Within MS2, tetragonal TiZnGa2 in P4/mmm is found to have an electronic density of states near the Fermi level (within about 0.2 eV) of 0.272 states/eV per atom and a mean carrier speed at the Fermi energy of 7.067 10⁵ m/s.
Within r2SCAN, FeB-type titanium monosilicide in Pnma (+1.12% [100]/[010] shear strain) is found to have an electronic density of states near the Fermi level (within about 0.2 eV) of 0.276 states/eV per atom, a total energy per atom referenced to zero strain of 0.890 meV/atom and a shear stress σs of 1.720 GPa.
Within SCAN+rVV10, tetragonal Mg4RhAu in P4/mmm is found to have an electronic density of states near the Fermi level (within about 0.2 eV) of 0.256 states/eV per atom.
Within HISS, SrNb2Au2 in I4/mmm is found to have an electronic density of states near the Fermi level (within about 0.2 eV) of 0.862 states/eV per atom.
Within revTPSS, orthorhombic Sc3AsS2 in Immm is found to have an electronic density of states near the Fermi level (within about 0.2 eV) of 0.441 states/eV per atom.
rhombohedral Y2CrN in R-3m was studied in r2SCAN, where its electronic density of states near the Fermi level (within about 0.2 eV) equals 0.503 states/eV per atom, its mean carrier speed at the Fermi energy equals 3.309 10⁵ m/s, its spin polarization around the Fermi energy equals 13.02 % and its maximum site-projected spin moment equals 4.140 μ_B.
cubic Ta2NbPt in Fm-3m was studied in LDA, where its electronic density of states near the Fermi level (within about 0.2 eV) equals 0.982 states/eV per atom, its mean carrier speed at the Fermi energy equals 3.581 10⁵ m/s, its Voigt–Reuss–Hill shear modulus equals 91.03 GPa, its VRH Young's modulus equals 243.1 GPa, its C11 equals 339.2 GPa and its C12 equals 198.9 GPa.
Within SCAN, tetragonal LaNiGa3 in I4mm is found to have an electronic density of states near the Fermi level (within about 0.2 eV) of 0.468 states/eV per atom.
L1₂-ordered Pt3Ag (under biaxial strain of +0.8% in the (001) plane) was studied in WC (remark: doubtful), where its electronic density of states near the Fermi level (within about 0.2 eV) equals 0.946 states/eV per atom.
Within AM05, ScAg2Ga2 in I4/mmm is found to have an electronic density of states near the Fermi level (within about 0.2 eV) of 0.656 states/eV per atom.
Within MS1, NiAl4 in I4/mmm is found to have an electronic density of states near the Fermi level (within about 0.2 eV) of 0.323 states/eV per atom.
trigonal Zr2SSeTe2 in P3m1 was studied in LDA, where its electronic density of states near the Fermi level (within about 0.2 eV) equals 0.284 states/eV per atom.
P-Ti3AlC (under biaxial strain of +2.4% in the (001) plane) was studied in LDA, where its electronic density of states near the Fermi level (within about 0.2 eV) equals 0.639 states/eV per atom, its total energy per atom referenced to zero strain equals 18.88 meV/atom and its average of the two in-plane principal stresses (tension taken as positive) equals 8.687 GPa.
tetragonal YNi2GeAs in I4mm was studied in PBEsol, where its electronic density of states near the Fermi level (within about 0.2 eV) equals 0.455 states/eV per atom, its Voigt–Reuss–Hill shear modulus equals 58.13 GPa, its VRH Young's modulus equals 152.2 GPa, its C11 equals 213.7 GPa, its C12 equals 66.20 GPa and its C13 equals 108.5 GPa.
Within LDA (VWN)+SOC, hexagonal YTaB4 in P6/mmm is found to have an electronic density of states near the Fermi level (within about 0.2 eV) of 0.149 states/eV per atom.
Ba3LaO4 in C2/m (-3% biaxial strain in the (001) plane) was studied in PBEsol, where its electronic density of states near the Fermi level (within about 0.2 eV) equals 0.218 states/eV per atom, its total energy per atom referenced to zero strain equals 18.65 meV/atom and its average of the two in-plane principal stresses (tension taken as positive) equals -5.387 GPa.